{"formula": "K3SiTe3", "sg": "C2/m, no. 12", "xc": "hybrid DFT (HSE06)", "theoretical widest gap in the density of states around EF [eV]": 2.636, "theoretical energy separation between the highest filled and lowest empty states [eV]": 2.636}